Simulation summary

With DFT-HSE06, we obtain for the (H_i–W_Hf) defect complex in monoclinic HfO2 (in its lowest form at each charge) (remark: the supercell may bias an open shell's anisotropy; not checked against measurements) a transition level above the valence band top at a hydrostatic volume change of -1.5% (0/-1) of 4.791 eV, a transition level above the valence band top at a hydrostatic volume change of +1.5% (0/-1) of 4.573 eV, a transition level above the valence band top at -2% biaxial strain in the (001) plane (0/-1) of 4.850 eV, a transition level above the valence band top at +2% biaxial strain in the (001) plane (0/-1) of 4.536 eV, a transition level above the valence band top at -1% strain under uniaxial stress along [100] (0/-1) of 4.764 eV and a transition level above the valence band top at +1% strain under uniaxial stress along [100] (0/-1) of 4.575 eV. With DFT-HSE06, we obtain for the Zn_In defect in InGaZnO4 in No. 10 (with its cations ordered, in its lowest form at each charge) (remark: the supercell may bias an open shell's anisotropy; its two charges lie on unlike sites or axes; not checked against measurements) a transition level above the valence band top at a hydrostatic volume change of -1.5% (0/-1) of 0.528 eV, a transition level above the valence band top at a hydrostatic volume change of +1.5% (0/-1) of 0.529 eV, a transition level above the valence band top at -2% biaxial strain in the (001) plane (0/-1) of 0.653 eV, a transition level above the valence band top at +2% biaxial strain in the (001) plane (0/-1) of 0.407 eV, a transition level above the valence band top at -1% strain under uniaxial stress along [100] (0/-1) of 0.518 eV and a transition level above the valence band top at +1% strain under uniaxial stress along [100] (0/-1) of 0.540 eV. With DFT-HSE06, we obtain for the (Vac_O–F_O) defect complex in β-Ga2O3 (in its lowest form at each charge) (remark: the pair may not be bound; its two charges lie on unlike sites or axes; not checked against measurements) a transition level above the valence band top at a hydrostatic volume change of -1.5% (+3/+1) of 2.217 eV, a transition level above the valence band top at a hydrostatic volume change of +1.5% (+3/+1) of 2.326 eV, a transition level above the valence band top at -2% biaxial strain in the (001) plane (+3/+1) of 2.224 eV, a transition level above the valence band top at +2% biaxial strain in the (001) plane (+3/+1) of 2.272 eV, a transition level above the valence band top at -1% strain under uniaxial stress along [100] (+3/+1) of 2.316 eV and a transition level above the valence band top at +1% strain under uniaxial stress along [100] (+3/+1) of 2.226 eV. With DFT-HSE06, we obtain for the (C_O–Al_Hf) defect complex in ordered Hf0.5Zr0.5O2 in No. 7 (an ordered alloy, in its lowest form at each charge) (remark: the pair may not be bound; the supercell may bias an open shell's anisotropy; its two charges lie on unlike sites or axes; not checked against measurements) a transition level above the valence band top at a hydrostatic volume change of -1.5% (0/-3) of 3.606 eV, a transition level above the valence band top at a hydrostatic volume change of +1.5% (0/-3) of 3.567 eV, a transition level above the valence band top at -2% biaxial strain in the (001) plane (0/-3) of 3.630 eV, a transition level above the valence band top at -1% strain under uniaxial stress along [100] (0/-3) of 3.581 eV and a transition level above the valence band top at +1% strain under uniaxial stress along [100] (0/-3) of 3.584 eV. Calculations on the (F_O–F_O) defect complex in α-quartz SiO2 in No. 154 (in its lowest form at each charge) with DFT-HSE06 (remark: the pair may not be bound; its two charges lie on unlike sites or axes; not checked against measurements) yield a transition level above the valence band top at a hydrostatic volume change of -1.5% (0/-2) of 7.129 eV, a transition level above the valence band top at a hydrostatic volume change of +1.5% (0/-2) of 7.182 eV, a transition level above the valence band top at -2% biaxial strain in the (001) plane (0/-2) of 7.105 eV, a transition level above the valence band top at -1% strain under uniaxial stress along [100] in the most favourable orientation (0/-2) of 7.125 eV and a transition level above the valence band top at +1% strain under uniaxial stress along [100] in the most favourable orientation (0/-2) of 7.158 eV. With DFT-HSE06, we obtain for the Vac_O defect in cubic Y2O3 (in its lowest form at each charge) (remark: the supercell may bias an open shell's anisotropy; not checked against measurements) a transition level above the valence band top at a hydrostatic volume change of -1.5% (+1/0) of 4.200 eV, a transition level above the valence band top at a hydrostatic volume change of +1.5% (+1/0) of 4.185 eV, a transition level above the valence band top at -2% biaxial strain in the (001) plane in the most favourable orientation (+1/0) of 4.164 eV, a transition level above the valence band top at +2% biaxial strain in the (001) plane in the most favourable orientation (+1/0) of 4.119 eV, a transition level above the valence band top at -1% strain under uniaxial stress along [110] in the most favourable orientation (+1/0) of 4.192 eV and a transition level above the valence band top at +1% strain under uniaxial stress along [110] in the most favourable orientation (+1/0) of 4.184 eV. With DFT-HSE06, we obtain for the Au_Al defect in AlN (in its lowest form at each charge) (remark: not checked against measurements) a transition level above the valence band top at a hydrostatic volume change of -1.5% (-1/-2) of 2.778 eV, a transition level above the valence band top at a hydrostatic volume change of +1.5% (-1/-2) of 2.725 eV, a transition level above the valence band top at -2% biaxial strain in the (001) plane (-1/-2) of 2.854 eV, a transition level above the valence band top at +2% biaxial strain in the (001) plane (-1/-2) of 2.588 eV, a transition level above the valence band top at -1% strain under uniaxial stress along [100] in the most favourable orientation (-1/-2) of 2.781 eV and a transition level above the valence band top at +1% strain under uniaxial stress along [100] in the most favourable orientation (-1/-2) of 2.727 eV. With DFT-HSE06, we obtain for the (Vac_Si–P_Ge) defect complex in zincblende Si0.5Ge0.5 in No. 216 (an ordered alloy, in its lowest form at each charge) (remark: not checked against measurements) a transition level above the valence band top at a hydrostatic volume change of -1.5% (+1/0) of 0.100 eV, a transition level above the valence band top at a hydrostatic volume change of +1.5% (+1/0) of 0.166 eV and a transition level above the valence band top at +1% strain under uniaxial stress along [110] in the most favourable orientation (+1/0) of 0.109 eV. With DFT-HSE06, we obtain for the (Vac_O–Vac_O) defect complex in cubic Sc2O3 in No. 206 (in its lowest form at each charge) (remark: the supercell may bias an open shell's anisotropy; not checked against measurements) a transition level above the valence band top at a hydrostatic volume change of -1.5% (+1/0) of 4.396 eV, a transition level above the valence band top at a hydrostatic volume change of +1.5% (+1/0) of 4.418 eV, a transition level above the valence band top at -2% biaxial strain in the (001) plane in the most favourable orientation (+1/0) of 4.312 eV, a transition level above the valence band top at +2% biaxial strain in the (001) plane in the most favourable orientation (+1/0) of 4.346 eV, a transition level above the valence band top at -1% strain under uniaxial stress along [110] in the most favourable orientation (+1/0) of 4.413 eV and a transition level above the valence band top at +1% strain under uniaxial stress along [110] in the most favourable orientation (+1/0) of 4.403 eV. Calculations on the (P_C–F_C) defect complex in 4H-SiC (in its lowest form at each charge) with DFT-HSE06 (remark: not checked against measurements) yield a transition level above the valence band top at a hydrostatic volume change of -1.5% (+1/0) of 2.588 eV, a transition level above the valence band top at a hydrostatic volume change of +1.5% (+1/0) of 2.574 eV, a transition level above the valence band top at -2% biaxial strain in the (001) plane (+1/0) of 2.414 eV, a transition level above the valence band top at +2% biaxial strain in the (001) plane (+1/0) of 2.600 eV, a transition level above the valence band top at -1% strain under uniaxial stress along [100] in the most favourable orientation (+1/0) of 2.534 eV and a transition level above the valence band top at +1% strain under uniaxial stress along [100] in the most favourable orientation (+1/0) of 2.536 eV. With DFT-HSE06, we obtain for the (Vac_Si–Vac_O) defect complex in zircon (ZrSiO4) (in its lowest form at each charge) (remark: the supercell may bias an open shell's anisotropy; not checked against measurements) a transition level above the valence band top at a hydrostatic volume change of -1.5% (-2/-3) of 5.856 eV, a transition level above the valence band top at a hydrostatic volume change of +1.5% (-2/-3) of 5.745 eV, a transition level above the valence band top at -2% biaxial strain in the (001) plane (-2/-3) of 5.803 eV, a transition level above the valence band top at +2% biaxial strain in the (001) plane (-2/-3) of 5.806 eV, a transition level above the valence band top at -1% strain under uniaxial stress along [100] in the most favourable orientation (-2/-3) of 5.835 eV and a transition level above the valence band top at +1% strain under uniaxial stress along [100] in the most favourable orientation (-2/-3) of 5.836 eV. Calculations on Zn on Cu's site in Cu2O in Pn-3m (in its lowest form at each charge) with DFT-HSE06 (remark: the supercell may bias an open shell's anisotropy; a charge isn't stable at this strain; not checked against measurements) yield a transition level above the valence band top at a hydrostatic volume change of -1.5% (0/-1) of 2.011 eV, a transition level above the valence band top at a hydrostatic volume change of +1.5% (0/-1) of 1.988 eV, a transition level above the valence band top at -2% biaxial strain in the (001) plane in the most favourable orientation (0/-1) of 1.937 eV, a transition level above the valence band top at +2% biaxial strain in the (001) plane in the most favourable orientation (0/-1) of 1.877 eV, a transition level above the valence band top at -1% strain under uniaxial stress along [110] in the most favourable orientation (0/-1) of 1.982 eV and a transition level above the valence band top at +1% strain under uniaxial stress along [110] in the most favourable orientation (0/-1) of 1.977 eV. With DFT-HSE06, we obtain for the Fe_Si defect in sinoite (Si2N2O) (in its lowest form at each charge) (remark: the supercell may bias an open shell's anisotropy; not checked against measurements) a transition level above the valence band top at a hydrostatic volume change of -1.5% (-1/-2) of 4.696 eV, a transition level above the valence band top at a hydrostatic volume change of +1.5% (-1/-2) of 4.590 eV, a transition level above the valence band top at -2% biaxial strain in the (001) plane (-1/-2) of 4.785 eV, a transition level above the valence band top at +2% biaxial strain in the (001) plane (-1/-2) of 4.504 eV, a transition level above the valence band top at -1% strain under uniaxial stress along [100] (-1/-2) of 4.687 eV and a transition level above the valence band top at +1% strain under uniaxial stress along [100] (-1/-2) of 4.592 eV. Calculations on the Ru_i defect in GaAs (in its lowest form at each charge) with DFT-HSE06 yield a transition level above the valence band top at a hydrostatic volume change of -1.5% (+2/+1) of 0.240 eV, a transition level above the valence band top at a hydrostatic volume change of +1.5% (+2/+1) of 0.235 eV, a transition level above the valence band top at -2% biaxial strain in the (001) plane in the most favourable orientation (+2/+1) of 0.008 eV, a transition level above the valence band top at +2% biaxial strain in the (001) plane in the most favourable orientation (+2/+1) of 0.008 eV, a transition level above the valence band top at -1% strain under uniaxial stress along [110] in the most favourable orientation (+2/+1) of 0.144 eV and a transition level above the valence band top at +1% strain under uniaxial stress along [110] in the most favourable orientation (+2/+1) of 0.183 eV. Calculations on Ge on Ga's site next to a vacancy of N in wurtzite GaN in P63mc (in its lowest form at each charge) with DFT-HSE06 (remark: the pair may not be bound; its two charges lie on unlike sites or axes; not checked against measurements) yield a transition level above the valence band top at a hydrostatic volume change of -1.5% (+2/+1) of 2.166 eV, a transition level above the valence band top at a hydrostatic volume change of +1.5% (+2/+1) of 2.239 eV, a transition level above the valence band top at -2% biaxial strain in the (001) plane (+2/+1) of 1.835 eV, a transition level above the valence band top at +2% biaxial strain in the (001) plane (+2/+1) of 2.398 eV, a transition level above the valence band top at -1% strain under uniaxial stress along [100] in the most favourable orientation (+2/+1) of 2.110 eV and a transition level above the valence band top at +1% strain under uniaxial stress along [100] in the most favourable orientation (+2/+1) of 2.232 eV. Calculations on the Mn_Hf defect in HfSiO4 in No. 141 (in its lowest form at each charge) with DFT-HSE06 (remark: the supercell may bias an open shell's anisotropy; not checked against measurements) yield a transition level above the valence band top at a hydrostatic volume change of -1.5% (-1/-2) of 3.134 eV, a transition level above the valence band top at a hydrostatic volume change of +1.5% (-1/-2) of 2.716 eV, a transition level above the valence band top at -2% biaxial strain in the (001) plane (-1/-2) of 3.439 eV, a transition level above the valence band top at +2% biaxial strain in the (001) plane (-1/-2) of 2.437 eV, a transition level above the valence band top at -1% strain under uniaxial stress along [100] in the most favourable orientation (-1/-2) of 3.061 eV and a transition level above the valence band top at +1% strain under uniaxial stress along [100] in the most favourable orientation (-1/-2) of 2.829 eV. With DFT-HSE06, we obtain for the (H_i–O_F) defect complex in fluorite CaF2 (in its lowest form at each charge) (remark: the supercell may bias an open shell's anisotropy; not checked against measurements) a transition level above the valence band top at a hydrostatic volume change of -1.5% (+1/0) of 1.957 eV, a transition level above the valence band top at a hydrostatic volume change of +1.5% (+1/0) of 2.013 eV, a transition level above the valence band top at -2% biaxial strain in the (001) plane in the most favourable orientation (+1/0) of 1.962 eV, a transition level above the valence band top at +2% biaxial strain in the (001) plane in the most favourable orientation (+1/0) of 1.993 eV, a transition level above the valence band top at -1% strain under uniaxial stress along [110] in the most favourable orientation (+1/0) of 1.992 eV and a transition level above the valence band top at +1% strain under uniaxial stress along [110] in the most favourable orientation (+1/0) of 2.004 eV. With DFT-HSE06, we obtain for Mo on Ge's site in rutile GeO2 in P42/mnm (in its lowest form at each charge) (remark: the supercell may bias an open shell's anisotropy; not checked against measurements) a transition level above the valence band top at a hydrostatic volume change of -1.5% (+2/+1) of 0.670 eV, a transition level above the valence band top at a hydrostatic volume change of +1.5% (+2/+1) of 0.748 eV, a transition level above the valence band top at -2% biaxial strain in the (001) plane (+2/+1) of 0.573 eV, a transition level above the valence band top at +2% biaxial strain in the (001) plane (+2/+1) of 0.919 eV, a transition level above the valence band top at -1% strain under uniaxial stress along [100] (+2/+1) of 0.690 eV and a transition level above the valence band top at +1% strain under uniaxial stress along [100] (+2/+1) of 0.738 eV. With DFT-HSE06, we obtain for the Ge_La defect in A-type La2O3 (in its lowest form at each charge) (remark: not checked against measurements) a transition level above the valence band top at a hydrostatic volume change of -1.5% (+1/-1) of 3.454 eV, a transition level above the valence band top at a hydrostatic volume change of +1.5% (+1/-1) of 3.408 eV, a transition level above the valence band top at -2% biaxial strain in the (001) plane (+1/-1) of 3.612 eV, a transition level above the valence band top at +2% biaxial strain in the (001) plane (+1/-1) of 3.162 eV, a transition level above the valence band top at -1% strain under uniaxial stress along [100] in the most favourable orientation (+1/-1) of 3.412 eV and a transition level above the valence band top at +1% strain under uniaxial stress along [100] in the most favourable orientation (+1/-1) of 3.391 eV. Calculations on the N_O defect in monoclinic ZrO2 (in its lowest form at each charge) with DFT-HSE06 (remark: the supercell may bias an open shell's anisotropy; its two charges lie on unlike sites or axes; not checked against measurements) yield a transition level above the valence band top at a hydrostatic volume change of -1.5% (+2/-1) of 1.832 eV, a transition level above the valence band top at a hydrostatic volume change of +1.5% (+2/-1) of 1.851 eV, a transition level above the valence band top at -2% biaxial strain in the (001) plane (+2/-1) of 1.928 eV, a transition level above the valence band top at +2% biaxial strain in the (001) plane (+2/-1) of 1.825 eV, a transition level above the valence band top at -1% strain under uniaxial stress along [100] (+2/-1) of 1.857 eV and a transition level above the valence band top at +1% strain under uniaxial stress along [100] (+2/-1) of 1.816 eV. With DFT-HSE06, we obtain for the Zr_i defect in Si (in its lowest form at each charge) (remark: the spin is unsure) a transition level above the valence band top at a hydrostatic volume change of -1.5% (+1/0) of 0.826 eV, a transition level above the valence band top at a hydrostatic volume change of +1.5% (+1/0) of 0.875 eV, a transition level above the valence band top at -2% biaxial strain in the (001) plane in the most favourable orientation (+1/0) of 0.668 eV, a transition level above the valence band top at +2% biaxial strain in the (001) plane in the most favourable orientation (+1/0) of 0.657 eV, a transition level above the valence band top at -1% strain under uniaxial stress along [110] in the most favourable orientation (+1/0) of 0.758 eV and a transition level above the valence band top at +1% strain under uniaxial stress along [110] in the most favourable orientation (+1/0) of 0.812 eV. With DFT-HSE06, we obtain for As on N's site in β-Si3N4 in P63/m (in its lowest form at each charge) (remark: its two charges lie on unlike sites or axes; not checked against measurements) a transition level above the valence band top at a hydrostatic volume change of -1.5% (+2/0) of 1.613 eV, a transition level above the valence band top at a hydrostatic volume change of +1.5% (+2/0) of 1.675 eV, a transition level above the valence band top at -2% biaxial strain in the (001) plane (+2/0) of 1.261 eV, a transition level above the valence band top at +2% biaxial strain in the (001) plane (+2/0) of 2.047 eV, a transition level above the valence band top at -1% strain under uniaxial stress along [100] in the most favourable orientation (+2/0) of 1.506 eV and a transition level above the valence band top at +1% strain under uniaxial stress along [100] in the most favourable orientation (+2/0) of 1.634 eV. Calculations on the (H_i–Vac_B) defect complex in BN in No. 216 (in its lowest form at each charge) with DFT-HSE06 (remark: not checked against measurements) yield a transition level above the valence band top at a hydrostatic volume change of -1.5% (-1/-2) of 2.573 eV, a transition level above the valence band top at a hydrostatic volume change of +1.5% (-1/-2) of 2.528 eV, a transition level above the valence band top at +2% biaxial strain in the (001) plane in the most favourable orientation (-1/-2) of 2.384 eV, a transition level above the valence band top at -1% strain under uniaxial stress along [110] in the most favourable orientation (-1/-2) of 2.516 eV and a transition level above the valence band top at +1% strain under uniaxial stress along [110] in the most favourable orientation (-1/-2) of 2.512 eV. Calculations on the (N_O–N_O) defect complex in bixbyite In2O3 in No. 206 (in its lowest form at each charge) with DFT-HSE06 (remark: the supercell may bias an open shell's anisotropy; not checked against measurements) yield a transition level above the valence band top at a hydrostatic volume change of -1.5% (+2/+1) of 2.451 eV, a transition level above the valence band top at -2% biaxial strain in the (001) plane in the most favourable orientation (+2/+1) of 2.417 eV, a transition level above the valence band top at -1% strain under uniaxial stress along [110] in the most favourable orientation (+2/+1) of 2.479 eV and a transition level above the valence band top at +1% strain under uniaxial stress along [110] in the most favourable orientation (+2/+1) of 2.517 eV. With DFT-HSE06, we obtain for the P_Ga defect in GaP (in its lowest form at each charge) (remark: not checked against measurements) a transition level above the valence band top at a hydrostatic volume change of -1.5% (+1/0) of 1.206 eV, a transition level above the valence band top at a hydrostatic volume change of +1.5% (+1/0) of 1.233 eV, a transition level above the valence band top at -2% biaxial strain in the (001) plane in the most favourable orientation (+1/0) of 1.132 eV, a transition level above the valence band top at +2% biaxial strain in the (001) plane in the most favourable orientation (+1/0) of 1.114 eV, a transition level above the valence band top at -1% strain under uniaxial stress along [110] in the most favourable orientation (+1/0) of 1.155 eV and a transition level above the valence band top at +1% strain under uniaxial stress along [110] in the most favourable orientation (+1/0) of 1.195 eV. With DFT-HSE06, we obtain for the Cr_Mg defect in MgO (in its lowest form at each charge) (remark: the supercell may bias an open shell's anisotropy; not checked against measurements) a transition level above the valence band top at a hydrostatic volume change of -1.5% (+1/0) of 4.542 eV, a transition level above the valence band top at a hydrostatic volume change of +1.5% (+1/0) of 4.420 eV, a transition level above the valence band top at -2% biaxial strain in the (001) plane in the most favourable orientation (+1/0) of 4.394 eV, a transition level above the valence band top at +2% biaxial strain in the (001) plane in the most favourable orientation (+1/0) of 4.267 eV, a transition level above the valence band top at -1% strain under uniaxial stress along [110] in the most favourable orientation (+1/0) of 4.439 eV and a transition level above the valence band top at +1% strain under uniaxial stress along [110] in the most favourable orientation (+1/0) of 4.389 eV. Calculations on the Ge_Al defect in AlAs (in its lowest form at each charge) with DFT-HSE06 (remark: not checked against measurements) yield a transition level above the valence band top at a hydrostatic volume change of -1.5% (+1/0) of 1.883 eV, a transition level above the valence band top at a hydrostatic volume change of +1.5% (+1/0) of 1.810 eV, a transition level above the valence band top at -2% biaxial strain in the (001) plane (+1/0) of 1.808 eV, a transition level above the valence band top at +2% biaxial strain in the (001) plane (+1/0) of 1.656 eV, a transition level above the valence band top at -1% strain under uniaxial stress along [110] (+1/0) of 1.794 eV and a transition level above the valence band top at +1% strain under uniaxial stress along [110] (+1/0) of 1.799 eV. Calculations on Ru on C's site in C in Fd-3m (in its lowest form at each charge) with DFT-HSE06 yield a transition level above the valence band top at a hydrostatic volume change of -1.5% (0/-1) of 4.958 eV, a transition level above the valence band top at a hydrostatic volume change of +1.5% (0/-1) of 4.900 eV, a transition level above the valence band top at -2% biaxial strain in the (001) plane in the most favourable orientation (0/-1) of 4.818 eV, a transition level above the valence band top at +2% biaxial strain in the (001) plane in the most favourable orientation (0/-1) of 4.552 eV, a transition level above the valence band top at -1% strain under uniaxial stress along [110] in the most favourable orientation (0/-1) of 4.863 eV and a transition level above the valence band top at +1% strain under uniaxial stress along [110] in the most favourable orientation (0/-1) of 4.810 eV.